Calculated properties

- isolated Cr⁰–Re⁰ atom pair, lowest-energy state found, separate α and β spatial orbitals: scalar-relativistic r2SCAN (remark: spin-contaminated, so the true ground state's may differ) twice the total spin projection (2S_z) at 1.8 Å 1, twice the total spin projection (2S_z) at 2 Å 1
- monoclinic hafnia, P substituting for Hf, N↑ − N↓ equivalent to 0 μB at q = +1 and 1 μB at q = 0, higher-lying local minimum at q = 0: r2SCAN (remark: one charge is never the lowest (negative U); such energies were too low in their lab check) E_abs for electron photoemission to the conduction band from q = 0 (vertical) 1.43 eV
- Cl on O's site in amorphous In-Ga-Zn oxide (In:Ga:Zn = 3:2:1), at an O site originally bonded to Ga at 1.84 Å, In at 2.08 Å, In at 2.11 Å, Fermi level at the conduction band minimum, against ½Cl2 and ½O2: HISS (remark: a learned potential made the glass; not checked against measurements; one site in one model; the ion has left its site, so it's more like an interstitial near a neutral vacancy) formation energy at charge -1 4.10 eV
- gaseous InMe2(CF3), name: dimethyl(trifluoromethyl)indium: binary-encounter-Bethe (BEB) theory on Hartree-Fock orbitals with an ωB97M-V threshold (remark: not checked against measurements) Maxwellian electron-impact ionization rate coefficient at T_e = 2 eV 2.1e-16 m³/s, Maxwellian electron-impact ionization rate coefficient at T_e = 3 eV 1.8e-15 m³/s, Maxwellian electron-impact ionization rate coefficient at T_e = 5 eV 1.3e-14 m³/s, Maxwellian electron-impact ionization rate coefficient at T_e = 10 eV 7.5e-14 m³/s
- the gas-phase protolysis MoCl5 + HI → MoCl4I + HCl: transition-state theory with Eckart tunneling on r2SCAN-D4//ωB97X-D3(BJ) (remark: the same calculation in ωB97M-V missed its lab check on rates) log10 of the high-pressure-limit rate constant (cm³ molecule⁻¹ s⁻¹) at 100 °C -15.7, log10 of the high-pressure-limit rate constant (cm³ molecule⁻¹ s⁻¹) at 200 °C -15.3, log10 of the high-pressure-limit rate constant (cm³ molecule⁻¹ s⁻¹) at 300 °C -15.0, log10 of the high-pressure-limit rate constant (cm³ molecule⁻¹ s⁻¹) at 400 °C -14.7
- bare RuAl(110), C atom (bonded to H and 2 C, and to 2 Ru of the surface) of intact adsorbed Ru(EtCp)2, coverage 1.00 per nm²: r2SCAN on r2SCAN+rVV10 geometries (remark: partly dissociated, with a bond stretched by over 18%; at best metastable, as a reacted form is lower) ground-state QTAIM charge of C -0.23 e, final-state Bader charge of C, including the core-hole charge -1.10 e, adsorbate Bader electron gain in the core-hole state (overstates charge transfer) 0.93
- bare Si(100), with buckled dimers (p(2×2)), Cl atom (bonded to Si of the surface; one of 2 alike) of reacted HfCl4 (split into Cl2Hf (on Si) and 2 × Cl (on Si)), coverage 0.85 per nm²: r2SCAN on r2SCAN+rVV10 geometries (remark: other products may be lower) ground-state QTAIM charge of Cl -0.76 e, final-state Bader charge of Cl, including the core-hole charge -0.03 e, adsorbate Bader electron gain in the core-hole state (overstates charge transfer) 0.19, max–min spread in initial-state Cl 2p3/2 chemical shifts among like atoms 0.09 eV
- amorphous InGaZnO_x (In/Ga/Zn molar ratio 1/1/2), O atom (bonded to 1 Ga and 2 Zn at 1.89 to 1.95 Å), quenched, defect-free, sample ID 4: r2SCAN (remark: such values missed their lab check; a learned potential made the glass) ¹⁷O C_Q 4.86 MHz, quadrupole asymmetry parameter η 0.71